Calculated properties

At the r2SCAN level, the (0001) surface of CaAl2Si2-type BaCd2As2 (P-3m1) shows a surface energy γ of 0.52 J m⁻².
According to r2SCAN, for the best-conducting or the mean polarisation, Sc3Mg4Al (Immm) (remark: above a zero of ε1 at 0.88 eV that is too damped to count) has a first plasmon energy E_p (best-conducting or mean polarisation) of 12.45 eV.
At the r2SCAN+rVV10 level, Pr3SnTe2 (C2/c) shows a formation energy from the elements of -1.52 eV atom⁻¹.
According to G0W0@r2SCAN, NaHf3N4 (Pm-3m) has an excited-electron lifetime at 2 eV from one-shot GW of 7.3 fs, an electron λ_inel (2 eV, G₀W₀) of 7.2 nm, an electron λ_inel (5 eV, G₀W₀) of 1.4 nm, a quasihole lifetime at 2 eV from one-shot GW of 14.3 fs and an inelastic mean free path (IMFP) of 2 eV holes from G₀W₀ of 4.9 nm.
At the HSE06 level, Rb2KMoCl6 (Fm-3m) shows a theoretical bandgap of 3.61 eV.
According to r2SCAN+rVV10, Cs2AgNdBr6(210) surface (Fm-3m) (remark: perhaps lowered by a distortion) has a surface energy γ of 0.31 J m⁻².
According to r2SCAN+U, MgCoPt6O12 (Pmmm) has a volumetric mass density of 10.73 g/cm3 and a decomposition energy ΔE_d (compound minus competing phases) of 0 meV per atom.
According to r2SCAN+rVV10, Cd2Sb2AsI(111) surface (C2/c) (remark: may be polar) has a surface energy γ of 0.54 J m⁻².